Simulation summary

crystal & system & theory & remark & result \\
\hline
the gas-phase ligand exchange Ti(N(CH3)2)3Cp + Si2H6 → TiH(N(CH3)2)2Cp + CH3N(CH3)SiH2SiH3 & - & transition-state theory with Eckart tunneling on r2SCAN-D4//ωB97X-D3(BJ) & not checked against measurements & log10 of the rate constant in cm³ molecule⁻¹ s⁻¹ (100 °C, high-pressure limit) -24.5; log10 of the rate constant in cm³ molecule⁻¹ s⁻¹ (200 °C, high-pressure limit) -22.8; log10 of the rate constant in cm³ molecule⁻¹ s⁻¹ (300 °C, high-pressure limit) -21.6; log10 of the rate constant in cm³ molecule⁻¹ s⁻¹ (400 °C, high-pressure limit) -20.8 \\
Si/Ru(10$\bar{1}$1) & 1.5 silicon atoms per square nanometre, energetically most favourable site & r2SCAN+rVV10 on rescaled rev-vdW-DF2 geometries & the same calculation in rev-vdW-DF2 missed its lab check on pure metals & adsorption energy (Si taken from solid Si, negative if exothermic) -1.96 eV \\
near-surface outward diffusion of atomic O in the Sc-terminated ScSi(010) slab & a, b, c with c < a < b, 1.7 atoms of O per nm², segregation from the most stable site ≤ 2.15 Å deep to the most stable surface site & rev-vdW-DF2 & not checked against measurements; run without spin, though it may be magnetic & overall barrier (without zero-point energy) 1.34 eV; zero-point correction to the barrier -0.02 eV; rate prefactor (300 °C) 6.5e+12 s⁻¹ \\
first intermediate in the aqueous cleavage of the Si-Si bond of Si(OH)3-SiH2PH2 (a cluster model of phosphorus-doped silicon) by HF & 3 further explicit waters, etchant at 1 mol/L, associative path; at this point: adduct & B3LYP-D4/C-PCM & - & Si-Si distance (bond to the leaving group) 2.351 Å; Si-F distance (new bond) 1.760 Å; angle between the new bond and the bond to the leaving group 88 degrees \\
a-InGaZnO$_{4}$ with 6.9 surface OH sites per nm² & band of the bend of OH bonded to In and Zr (the higher in wavenumber of 2 such; one mode per cell) at the reacting site before the step O-ZrCl3* + H2O → O-ZrCl2(OH)* + HCl (earlier: ZrCl4 binds at O-H and loses Cl as HCl), cell area 1.2 nm² & DFT (PBEsol) & not checked against measurements; one small patch, and a learned potential made the glass; other bonds also changed, which the equation doesn't show; rough, from few k-points & infrared intensity (per cell, summed over both in-plane directions) 78 km/mol \\
amorphous In-Ga mixed oxide with a molar In-to-Ga ratio of 1:2 & Ga atom (bonded to 4 O; 3.02 Å from the defect) at an O vacancy (charge 0; the missing O was bonded to 3 Ga; nearest metals Ga at 1.5 Å, Ga at 1.5 Å, Ga at 2.4 Å, Ga at 3.0 Å and Ga at 3.0 Å) & r2SCAN meta-GGA & not checked against measurements; a learned potential made the glass; with the core hole its sign may differ & initial-state Ga 1s binding-energy shift (relative to its element's mean in the defect-free film) -0.07 eV; initial-state Ga 1s binding-energy shift (relative to the same atom without the defect) 0.01 eV \\
cubic ZnS & interstitial Pd atom, at the global minimum of its migration energy profile & r2SCAN meta-GGA & not checked against measurements & relaxation volume (charge 0) 10.7 Å³ \\
4H-SiC & W dopant on a Si site, 4H, k-site Si, charge +1, 1 unpaired electron, no electron–phonon scattering from free carriers, 1E20 cm^-3, 300 K, relaxation-time approx. & r2SCAN + T-matrix and Boltzmann transport & this method missed its lab check on dopants that give free carriers; the defect's scattering is probably a little low; leaves out scattering by the defect's spin or reorientation; rough, as its electronic state depends on the k-points & phonon frequency (below which 50% of the heat is carried) 5.2 THz; phonon mean free path (below which 50% of the heat is carried) 100 nm \\
single Ni atom adsorbed at the B step edge (triangular microfacet) of Ir(111) & - & transition-state theory on r2SCAN+rVV10 & this method missed its lab check on barriers; the search for paths was incomplete; a saddle lies slightly off the traced path; the prefactor is assumed, and may be tenfold off & rate per path of descending the step by exchange (25 °C) 0.00064 s⁻¹; rate per path of descending the step by exchange (100 °C) 0.89 s⁻¹; rate per path of descending the step by exchange (250 °C) 3400 s⁻¹; rate per path of descending the step by exchange (400 °C) 330000 s⁻¹ \\
monoclinic ZrO$_{2}$ & defect pair of a Ge dopant on a Zr site and a Nb dopant on a Zr site, charge-state-specific ground-state geometry & DD-r2SCAN & its two charges lie on unlike sites or axes; not checked against measurements & transition level above valence band (-1/-2) 4.55 eV; pressure coefficient of the transition level's height above the valence band (-1/-2) 26 meV/GPa; pressure coefficient of the transition level's depth below the conduction band (-1/-2) -24 meV/GPa \\
Ca-Sn co-doped wurtzite GaN with 12.5% Ca and 12.5% Sn on the cation sites & cell relaxed to zero stress, single Ga$_{36}$Ca$_{6}$Sn$_{6}$N$_{48}$ SQS, lowest-energy polarization inversion path found with no imposed uniformity, 48 f.u. & DFT-LDA & not checked against measurements & switching barrier 81.8 meV per formula unit \\
SiO2 on Si0.5Ge0.5(001) strained to Si & Si dangling bond (backed by two Si and one Ge, a centre of the Pb family) near the interface, 0.9 Å into the Si0.5Ge0.5 from interface 1, total charge 0, reaction: Si• + HCl → Si-Cl + H & HSE06 hybrid DFT & one path at one site in one model; a route with other bond changes is lower; the released atom ends up bonded, not free; not checked against measurements & energy of the transition state relative to the neutral dangling bond alone and HCl in the gas 1.29 eV \\